PBEsol on HSE06 geometries gives Mg on C's site next to O on C's site in C (space group Fd-3m) (charge -1, spin 1/2, about Cs symmetry, nucleus: C with 4 C at 1.48 to 1.55 Å, 1.48 Å from the atom with the most spin, mean of 2 alike) a ¹³C Fermi contact term a of -19.1 MHz, an axial component b of the carbon-13 hyperfine tensor (A∥ = a + 2b) of 1.47 MHz and a Voronoi spin population of the atom of 0.007 electrons.